Calculations on an O atom (bonded to 2 In and 2 Zn; 3.71 Å from the defect) at interstitial H (charge -1; as H on metal; nearest metals Ga at 1.6 Å, Zn at 2.1 Å, Ga at 3.2 Å, Zn at 3.4 Å and In at 3.7 Å) in amorphous InGaZnO4 of low density (4.75 g/cm³) with r2SCAN meta-GGA (remark: such values missed their lab check; a learned potential made the glass; usually not the lowest form at this charge) yield a ¹⁷O quadrupolar coupling constant C_Q of -1.25 MHz and a quadrupole asymmetry parameter η of 0.22.